Simulation summary

Ge/Hg0.4375Zn0.4375Cd0.125S heterojunction, coherently strained to (110)-oriented Ge; HSE06 + spin-orbit coupling (remark: this method failed a lab check: barrier for electrons); CBO (second layer relative to the first layer): -0.512 eV
InSb/Mg0.875Cd0.125Te heterojunction, coherently strained to (110)-oriented InSb; HSE06 + spin-orbit coupling (remark: this method failed a lab check: barrier for electrons); CBO (second layer relative to the first layer): 1.164 eV
Ga0.375Al0.625Sb/InAs heterojunction, coherently strained to (001)-oriented Ga0.375Al0.625Sb; HSE06 + spin-orbit coupling; CBO (second layer relative to the first layer): -1.391 eV; VBO (first layer relative to the second layer): 0.290 eV; computed band gap of the first layer: 1.310 eV; computed band gap of the second layer: 0.209 eV
Sr0.5Pb0.5Zr0.75Ti0.25O3/CaHf0.25Zr0.75O3 heterojunction, coherently strained to (001)-oriented Sr0.5Pb0.5Zr0.75Ti0.25O3; a dielectric-dependent hybrid + spin-orbit coupling (remark: this method failed a lab check: barrier for electrons); CBO (second layer relative to the first layer): 1.526 eV
Al0.875Ga0.125As0.5625P0.4375/In0.0625Al0.3125Ga0.625P heterojunction, coherently strained to (110)-oriented GaAs; HSE06 + spin-orbit coupling; CBO (second layer relative to the first layer): 0.105 eV; VBO (first layer relative to the second layer): -0.109 eV; computed band gap of the first layer: 1.983 eV; computed band gap of the second layer: 1.979 eV
Zn0.6875Hg0.3125Te/Zn0.5625Mg0.4375Se0.125Te0.875 heterojunction, coherently strained to (001)-oriented GaSb; HSE06 + spin-orbit coupling; CBO (second layer relative to the first layer): 0.635 eV; VBO (first layer relative to the second layer): 0.569 eV; computed band gap of the first layer: 1.115 eV; computed band gap of the second layer: 2.320 eV
In0.625Al0.375As0.375Sb0.625/InAs heterojunction, coherently strained to (001)-oriented InAs; HSE06 + spin-orbit coupling; CBO (second layer relative to the first layer): -0.786 eV; VBO (first layer relative to the second layer): 0.377 eV; computed band gap of the first layer: 0.708 eV; computed band gap of the second layer: 0.300 eV
GaSb0.5As0.5/Al0.3125In0.6875As heterojunction, coherently strained to (110)-oriented InP; HSE06 + spin-orbit coupling; CBO (second layer relative to the first layer): -0.172 eV; VBO (first layer relative to the second layer): 0.470 eV; computed band gap of the first layer: 0.726 eV; computed band gap of the second layer: 1.024 eV